Calculated properties

gaseous Sc(SMe)3, name: tris(methanethiolato)scandium by ωB97X-D3(BJ) => Sc partial atomic charge (Hirshfeld) 0.48 e, least positive Hirshfeld charge on one methanethiolato ligand -0.21 e, most positive Hirshfeld charge on one methanethiolato ligand -0.12 e
gaseous ScCl2(NHtBu)⁺, doublet, rearranged, cation of: (tert-butylamido)dichloroscandium by ωB97X-D3(BJ) => Sc partial atomic charge (Hirshfeld) 0.69 e, net charge on each Cl atom from Hirshfeld population analysis -0.17 e, Hirshfeld spin population on the Sc atom 0.03, Hirshfeld spin density on each chlorine atom 0.01